Computed values

BaCaAsF (P4/nmm) by r²SCAN+rVV10 → mean atomic volume 26.2 Å3/atom
AgMgCrF6 (P-31c) by r²SCAN+U → mean atomic volume 13.5 Å3/atom